Calculated properties

r2SCAN+rVV10 run on single Ni adatom on Si(111), with one CH3 on each top Si atom, unreacted with the surface (remark: this method missed its lab check; an atom lies within the surface) finished: binding energy against the free atom (positive if bound) = 4.04 eV
r2SCAN+rVV10 run on a single W adatom on Ru(0001), with a quarter layer of O in hcp hollows (2×2), including any reaction with the surface (remark: this method missed its lab check; it reacts with the surface, and a lower structure may well be missing; the slab's magnetism may be an artefact) finished: binding energy against the free atom (positive if bound) = 7.61 eV
RPBE run on a single Rh adatom on Cu(111), unreacted with the surface (remark: the same calculation in r2SCAN+rVV10 missed its lab check) finished: binding energy against the free atom (positive if bound) = 2.98 eV
RPBE run on a single Al adatom on bare θ-TaN(0001), ending in Ta, unreacted with the surface (remark: the same calculation in r2SCAN+rVV10 missed its lab check) finished: binding energy against the free atom (positive if bound) = 3.45 eV
HSE06+D3(BJ)//r2SCAN+rVV10 run on single Au adatom on α-cristobalite SiO2(101) with 4.9 F per nm², unreacted with the surface (remark: the same calculation in r2SCAN+rVV10 missed its lab check) finished: binding energy against the free atom (positive if bound) = 0.25 eV
HSE06+D3(BJ)//r2SCAN+rVV10 run on single Rh adatom on fluorinated α-Al2O3(0001), with 15.3 bridging F per nm², unreacted with the surface (remark: the same calculation in r2SCAN+rVV10 missed its lab check) finished: binding energy against the free atom (positive if bound) = 0.35 eV
rev-vdW-DF2 run on palladium adatom on graphene, unreacted with the surface (remark: the same calculation in r2SCAN+rVV10 missed its lab check) finished: binding energy against the free atom (positive if bound) = 1.32 eV
r2SCAN+rVV10 run on adsorbed Ti monomer on TiN(111) with a full NH overlayer that continues the N sublattice, including any reaction with the surface (remark: this method missed its lab check; it reacts with the surface, and a lower structure may well be missing; an idealized termination) finished: binding energy against the free atom (positive if bound) = 4.69 eV
HSE06+D3(BJ)//r2SCAN+rVV10 run on a single Rh adatom on monolayer MoS2, unreacted with the surface (remark: the same calculation in r2SCAN+rVV10 missed its lab check) finished: binding energy against the free atom (positive if bound) = 2.72 eV
DFT-PBEsol run on one platinum atom adsorbed on the bare (0001) face of β-phase Si3N4, unreacted with the surface (remark: the same calculation in r2SCAN+rVV10 missed its lab check; the program warned about an electronic state; the surface is metastable, as it has a lower form) finished: binding energy against the free atom (positive if bound) = 6.09 eV
DFT-PBEsol run on isolated Ru adatom on W(110), unreacted with the surface (remark: the same calculation in r2SCAN+rVV10 missed its lab check) finished: binding energy against the free atom (positive if bound) = 7.53 eV
DFT-PBEsol run on a single Au adatom on bare TiC(100), unreacted with the surface (remark: the same calculation in r2SCAN+rVV10 missed its lab check) finished: binding energy against the free atom (positive if bound) = 2.44 eV